- KCaInSb2 in Cmme: r²SCAN+rVV10 density ρ 3.91 g/cm³, atomization energy per atom 2.90 eV atom⁻¹
- Mg(CN)2 in No. 215: GGA-PBE formation energy per atom -0.09 eV atom⁻¹